{"compound": "α-quartz SiO2(0001) with a geminal silanol density of 9.7 nm⁻²", "system": "etch step (*O)SiCl3 + HCl(g) → *OH + SiCl4(g) (HCl breaking the last Si-O back bond; once the site has reacted with 1 HCl), in-plane cell area of 1.44 nm²", "method": "r2SCAN+rVV10", "Si-Cl distance at the transition state (a bond that the reaction forms) [Å]": 2.38, "O-H distance at the transition state (a bond that the reaction forms) [Å]": 1.32, "scissile Cl–H bond length in the transition structure [Å]": 1.46, "scissile Si–O bond length in the transition structure [Å]": 1.75, "lower limit of the transition-state imaginary vibrational frequency [cm^-1]": 766}
{"compound": "β-Si3N4(0001) with 6.0 Cl and 6.0 NH per nm²", "system": "etch step (*N)SiCl3 + Cl2(g) → *NCl + SiCl4(g) (Cl2 breaking the last Si-N back bond; once the site has reacted with 2 HCl), 1.50 nm² cell", "method": "r2SCAN+rVV10", "remark": "includes the strain of a crowded layer", "Si-Cl distance at the transition state (a bond that the reaction forms) [Å]": 3.61, "N-Cl distance at the transition state (a bond that the reaction forms) [Å]": 2.12, "scissile Cl–Cl bond length in the transition-state geometry [Å]": 2.25, "scissile Si–N bond length in the transition structure [Å]": 2.39}